Calculated properties

Crystal; Symmetry; System; Theory; Remark; Surface energy [J/m2]
PdNiSi2; P21/m; (010) surface, 10.1 Å film; DFT (r2SCAN); doubtful: it includes the strain energy of another functional's geometry; 1.7
rhombohedral In2O3 (10-11); -; 6.9 Å thick film; DFT (PBE); -; 0.8
TaNbC2; R-3m; (11-20) surface, 9.4 Å film; MACE-MPA-0 (machine-learned potential); -; 2.6
MgC2 (001); I4/mmm, No. 139; 16.9 Å thick film; PET-OMAD-S (machine-learned potential); -; 1.1